DFT results

When Co$_{2}$Au$_{6}$Ni (Fmmm) is calculated with EAM (force field), the bulk modulus B is 170 GPa. We ran DFT-PBEsol on GaInPAs (Pmm2) (pressurized to 0.5 GPa) and found that its volume per atom is 23.8 Å³/atom. When TaRh$_{2}$Al (P4/mmm) is calculated with DFT-PBEsol, the density of electronic states g(E) within roughly 0.2 eV on either side of the Fermi level is 0.499 states/eV per atom, the average electron speed at the Fermi level is 5.968 10⁵ m/s, the shear modulus (VRH average) is 117.4 GPa, the VRH Young's modulus is 302.5 GPa, the elastic constant C$_{11}$ is 411.9 GPa and the elastic constant C$_{12}$ is 129.2 GPa. We ran DFT-PBEsol on Ta$_{6}$V$_{6}$PdPt$_{3}$ (R3) and found that its density of electronic states g(E) within roughly 0.4 eV on either side of the Fermi level is 1.168 states/eV per atom. When SrMg2SnGe (I4mm) is calculated with optB88-vdW (remark: doubtful: it includes the strain energy of another functional's geometry), the E$_{f}$ is -0.52 eV atom⁻¹. When SrLa$_{2}$Se$_{2}$F$_{4}$ (I4/mmm) is calculated with OFR2, the E$_{f}$ is -3.41 eV atom⁻¹. We ran DFT-PBEsol on CoTl$_{2}$ (Fddd) and found that its volume per atom is 19.2 Å³/atom. We ran DFT-PBEsol on ScMn$_{2}$ (Fd$\bar{3}$m) (remark: doubtful) and found that its magnetic moment per atom is 0.10 μB per atom. When Cs$_{3}$AuGe$_{4}$ (Pmmn) (-1% [010] uniaxial strain) is calculated with DFT (LDA), the conduction-band effective mass is 0.71 m_e. When Rb2FeF5 (P4/mmm) is calculated with DFT-HSE06, the magnetic moment per atom is 0.00 μB per atom. When CoAu$_{2}$CuSn$_{4}$ (P3m1) is calculated with PET-OMat-S (machine-learned potential), the volume per atom is 20.7 Å³/atom. We ran DD-r2SCANH on Ga$_{7}$AlSe$_{5}$S$_{3}$ (P3m1) and found that its theoretical band gap is 2.41 eV. We ran PBEsol+D3(BJ) on InGa3N4 (Pmm2) and found that its E$_{f}$ is -0.43 eV atom⁻¹. When TaSn$_{2}$S$_{4}$Se$_{2}$ (P3m1) is calculated with r2SCAN+D3(BJ), the density of electronic states g(E) within roughly 0.2 eV on either side of the Fermi level is 0.288 states/eV per atom. When chromium(VI) fluoride (CrF$_{6}$) (R$\bar{3}$) is calculated with r2SCAN50, the theoretical band gap is 6.16 eV. When Mg2AgAu3Cd10 (Cm) is calculated with PET-MAD-S 1.6 (machine-learned potential), the bulk modulus B is 67 GPa.